First-principles data

[r2SCAN] AlTi3N (#63), (001) surface plane, Ti-terminated, with N beneath: E_vac − E_F = 3.76 eV